Computed values

formula & case & theory & remark & nuclear quadrupole coupling constant C_Q of ⁷¹Ga [MHz] & quadrupolar asymmetry parameter η$_Q$ \\
\hline
amorphous phase of InGaZnO$_4$ (270 K/ps quench) & Ga atom (neighbours O at 1.88, 1.94, 2.02 and 2.05 Å; H at 1.59 Å; nearest metal Ga at 3.02 Å; 1.59 Å from the defect) at an O vacancy holding one H (charge -1; as H on metal; the missing O was bonded to 2 In and 2 Ga; nearest metals Ga at 1.8 Å, Ga at 2.3 Å, In at 2.5 Å, Zn at 3.4 Å and In at 3.5 Å) & HSE06 on r2SCAN geometries & such values missed their lab check; a learned potential made the glass; the structure isn't a minimum in HSE06; it may ionize in a larger cell; metals trap two of the electrons, and in HSE06 such forms are almost never as stable as charge +1; includes a lasting rearrangement of the glass & -24.6 & 0.20 \\